Computed values

monoclinic La₂Fe₂P₂N (C2/m, #12), (110)-oriented surface, 3.5 Å thick film | DFT-PBEsol | workfunction: 2.72 eV
orthorhombic Rb₂Pt₃S₄ (Fmmm, #69), (110)-oriented surface, 11.0 Å thick film | DFT-r2SCAN | workfunction: 4.15 eV